Calculated properties

* Ga replacing Si near the interface of a SiO₂ overlayer on Si₃N₄, interface 2, depth 1.1 Å into a-SiO₂, CN(N) = 1, CN(O) = 3: r2SCAN (remark: one site in one model; shallow levels aren't counted) stable charge across the gap of amorphous Si3N4 -1 e
* alpha-quartz GeO2 (P3121), Cl migration by the interstitial mechanism, path: the lowest for long-range travel along one line, charge +1: PBEsol (remark: not checked against measurements) migration barrier 0.97 eV, migration volume (positive if pressure raises the barrier) 9.6 Å³, slope of the migration barrier with tensile biaxial strain in the (001) plane -40 meV/%, slope of the migration barrier with tensile strain under uniaxial stress along [100] (minimum over orientations) -47 meV/%, slope of the migration barrier with tensile strain under uniaxial stress along [100] (maximum over orientations) 9 meV/%